Calculated properties

r2SCAN+rVV10 run on hexagonal Mo2 Se2 Te4 W1 in P-6m2, No. 187, v_Mo^× center, 36-atom simulation cell finished: average outward breathing displacement of the defect's nearest neighbours = -0.078 Å, displacement d_max of the most displaced host atom = 0.252 Å
HSE06 run on hexagonal Al3 Ge2 Pt1 Y3 in P-62m, No. 189 finished: mean density of states in a window of roughly ±0.4 eV centred on E_F = 0.334 states/eV per atom